Computed values

1. Ag2Cl8KMn (P-1, #2): HSE sizes of the largest moments within atomic spheres (Mn) 3.68 μB, sizes of the largest moments within atomic spheres (Ag) 0.37 μB, sizes of the largest moments within atomic spheres (Cl) 0.27 μB
2. IrLi2MnO6 (C2, #5): HSE sizes of the largest moments within atomic spheres (Mn) 2.64 μB, sizes of the largest moments within atomic spheres (Ir) 1.17 μB, sizes of the largest moments within atomic spheres (O) 0.26 μB
3. quadruple perovskite CaCu3Fe4O12 (Im-3, #204): HSE sizes of the largest moments within atomic spheres (Fe) 3.93 μB, sizes of the largest moments within atomic spheres (O) 0.12 μB
4. Ba2CuCr2F14 (C2/c): HSE sizes of the largest moments within atomic spheres (Cr) 1.62 μB, sizes of the largest moments within atomic spheres (Cu) 0.81 μB
5. Cs3MnF7 (P4/mbm): HSE sizes of the largest moments within atomic spheres (Mn) 2.54 μB
6. LiMnF4 (P21/c): HSE sizes of the largest moments within atomic spheres (Mn) 3.28 μB
7. K2PaF6 (P42/mnm): HSE sizes of the largest moments within atomic spheres (Pa) 0.79 μB
8. quadruple perovskite Mn7O12Pr (C2/m, #12): HSE (remark: 4f moments left out) sizes of the largest moments within atomic spheres (Mn) 3.49 μB
9. BaCrO7P2 (P-1, #2): HSE sizes of the largest moments within atomic spheres (Cr) 3.14 μB
10. NiO4RbV (R-3, #148): HSE sizes of the largest moments within atomic spheres (Ni) 1.71 μB
11. C2CrO6Rb (R-3, #148): HSE sizes of the largest moments within atomic spheres (Cr) 2.48 μB
12. Ba3FeO7Sb (I4mm, #107): HSE sizes of the largest moments within atomic spheres (Fe) 3.90 μB, sizes of the largest moments within atomic spheres (O) 0.17 μB
13. AuGa4S7 (Pmn21, #31): HSE sizes of the largest moments within atomic spheres (Au) 0.20 μB, sizes of the largest moments within atomic spheres (S) 0.14 μB
14. LaTiF6 (Immm): HSE sizes of the largest moments within atomic spheres (Ti) 0.73 μB
15. Ba2Sb2Sc (Ibam, #72): HSE sizes of the largest moments within atomic spheres (Sc) 0.48 μB
16. Al18Ca3CrO48SiY9 (P1, #1): HSE sizes of the largest moments within atomic spheres (Cr) 0.97 μB
17. F11Hf2NaV (C2/m, #12): HSE sizes of the largest moments within atomic spheres (V) 2.29 μB
18. CaF6Sb (R-3, #148): HSE sizes of the largest moments within atomic spheres (Sb) 0.18 μB
19. CrF5Sr (P21/c, #14): HSE sizes of the largest moments within atomic spheres (Cr) 2.38 μB
20. CeCuF8Rb2 (P-1, #2): HSE sizes of the largest moments within atomic spheres (Cu) 0.80 μB
21. BaF8Sr2 (Immm, #71): HSE sizes of the largest moments within atomic spheres (F) 0.48 μB
22. PbMgMnCl6 (P-31c): HSE sizes of the largest moments within atomic spheres (Mn) 4.49 μB
23. CuMgMn4O8 (P1): HSE sizes of the largest moments within atomic spheres (Mn) 3.96 μB, sizes of the largest moments within atomic spheres (Cu) 0.73 μB, sizes of the largest moments within atomic spheres (O) 0.10 μB
24. Cl10In4Mn3 (I4/mmm, #139): HSE sizes of the largest moments within atomic spheres (Mn) 4.43 μB
25. Cl15MnPa6 (Fmm2, #42): HSE sizes of the largest moments within atomic spheres (Mn) 1.66 μB, sizes of the largest moments within atomic spheres (Pa) 1.04 μB
26. Cr3NiO16P4 (Pm, #6): HSE sizes of the largest moments within atomic spheres (Cr) 2.42 μB, sizes of the largest moments within atomic spheres (Ni) 1.70 μB
27. CoIrO6Pd (P-31c, #163): HSE sizes of the largest moments within atomic spheres (Co) 2.56 μB, sizes of the largest moments within atomic spheres (Ir) 1.11 μB, sizes of the largest moments within atomic spheres (O) 0.18 μB
28. CaFeZrNbO7 (C2/c): HSE sizes of the largest moments within atomic spheres (Fe) 4.03 μB, sizes of the largest moments within atomic spheres (O) 0.15 μB
29. Ag3Br6Cu (P21/c, #14): HSE sizes of the largest moments within atomic spheres (Cu) 0.56 μB
30. Mg2Mn3O7 (P-1, #2): HSE sizes of the largest moments within atomic spheres (Mn) 3.26 μB
31. Mg6ZnVO8 (P4/mmm): HSE sizes of the largest moments within atomic spheres (V) 2.20 μB
32. AgCe2NP2 (C2/m, #12): HSE sizes of the largest moments within atomic spheres (Ce) 0.93 μB